r2SCAN meta-GGA run on Pd5Au5Zn2 [#12] finished: mean interband ε2 from 800 to 2500 nm = 30
r2SCAN meta-GGA run on ScTiMo2C3 [Cm] finished: mean Bader basin volume (Sc) = 9.5 Å³, mean Bader basin volume (Ti) = 9.2 Å³, mean Bader basin volume (Mo) = 15.3 Å³, mean Bader basin volume (C) = 12.0 Å³